Q: What does r²SCAN give for Gd16Si7O36(AsO4) in P1, triclinic (element: As)?
A: The electric field gradient Vzz at the As site is -10.32 10²¹ V/m², the As quadrupolar asymmetry parameter ηQ is 0.30, the nuclear quadrupole coupling constant (NQCC) of ⁷⁵As is 77.6 MHz and the As-75 NQR line position is 39.4 MHz.